Computed values

crystal; case; functional; remark; net s spin on the atom (in its PAW sphere) [electrons]; net p spin on the atom (in its PAW sphere) [electrons]; net d spin on the atom (in its PAW sphere) [electrons]
amorphous InGaZnO4 of low density (5.24 g/cm³); "In atom (neighbours O at 1.98, 2.05, 2.11 and 2.20 Å; nearest metal Zn at 3.26 Å; 2.74 Å from the defect) at interstitial H (charge 0; as H on metal; nearest metals Zn at 1.8 Å, In at 2.7 Å, In at 3.0 Å, Zn at 3.4 Å and Zn at 3.5 Å)"; LAK on r²SCAN geometries; "a learned potential made the glass; this form is never the stable one in HSE06"; -0.003; -0.004; 0.000